Simulation summary

VCuF6 (P-1) by DFT (r2SCAN) → volumetric mass density 3.93 g/cm^3, energy relative to competing phases -27 meV atom⁻¹, atomization energy per atom 4.36 eV per atom
Cs3Sn2I7 (I4/mmm) by r2SCAN+rVV10 → volumetric mass density 4.29 g/cm^3, energy relative to competing phases 27 meV atom⁻¹, atomization energy per atom 2.76 eV per atom
PbMn4O8 (C2/m) by r2SCAN+U → volumetric mass density 5.02 g/cm^3, energy relative to competing phases 47 meV atom⁻¹
TiBaF6 (R-3m) by r2SCAN+U+rVV10 → volumetric mass density 4.42 g/cm^3, energy relative to competing phases -98 meV atom⁻¹
MnRbTe2 (I-4m2) by DFT (r2SCAN) → volumetric mass density 4.62 g/cm^3, energy relative to competing phases 140 meV atom⁻¹, atomization energy per atom 2.88 eV per atom, density of states at the Fermi level 0.38 per eV per atom
FeTaSi (Pnma) by DFT (r2SCAN) → volumetric mass density 10.75 g/cm^3, energy relative to competing phases -63 meV atom⁻¹, atomization energy per atom 6.29 eV per atom, density of states at the Fermi level 0.57 per eV per atom
TiFe7 (Im-3m) by DFT (r2SCAN) → volumetric mass density 7.58 g/cm^3, energy relative to competing phases 25 meV atom⁻¹, atomization energy per atom 4.72 eV per atom, density of states at the Fermi level 0.75 per eV per atom
chalcopyrite ZnSnP2 (I-42d) by DFT (r2SCAN) → volumetric mass density 4.52 g/cm^3, energy relative to competing phases -26 meV atom⁻¹, atomization energy per atom 3.15 eV per atom; vs experimental value: density 4.527 g/cm³ (chalcopyrite, X-ray)
RuTm3 (Pnma) by DFT (r2SCAN) → volumetric mass density 10.14 g/cm^3, energy relative to competing phases -16 meV atom⁻¹, density of states at the Fermi level 0.54 per eV per atom
Cu4ThLi (F-43m) by DFT (r2SCAN) → volumetric mass density 8.77 g/cm^3, energy relative to competing phases 2 meV atom⁻¹, atomization energy per atom 3.97 eV per atom, density of states at the Fermi level 0.55 per eV per atom
Zn3MnS4 (P3m1) by r2SCAN+rVV10 → volumetric mass density 3.98 g/cm^3, energy relative to competing phases 11 meV atom⁻¹, atomization energy per atom 3.60 eV per atom
Sn3Rb2O7 (Pnma) by DFT (r2SCAN) → volumetric mass density 5.97 g/cm^3, energy relative to competing phases -38 meV atom⁻¹, atomization energy per atom 4.45 eV per atom
Ti3NbIn2N2 (P3m1) by DFT (r2SCAN) → volumetric mass density 7.04 g/cm^3, energy relative to competing phases 36 meV atom⁻¹, atomization energy per atom 5.45 eV per atom, density of states at the Fermi level 0.54 per eV per atom
Ca3Ga2Si3O12 (Ia-3d) by DFT (r2SCAN) → volumetric mass density 4.14 g/cm^3, energy relative to competing phases -17 meV atom⁻¹, atomization energy per atom 6.00 eV per atom
Ti4ON (Fdd2) by DFT (r2SCAN) → volumetric mass density 5.04 g/cm^3, energy relative to competing phases 18 meV atom⁻¹, atomization energy per atom 6.10 eV per atom, density of states at the Fermi level 0.48 per eV per atom
BaCu2SiS4 (I-42m) by r2SCAN+rVV10 → volumetric mass density 4.27 g/cm^3, atomization energy per atom 4.50 eV per atom